DFT results

formula; symmetry; system; theory; CBM depth below vacuum [eV]
LiCaGaN2; P21/c; (100) surface, ending in LiGa over N, from the bulk band edges; HSE06 hybrid DFT; 0.60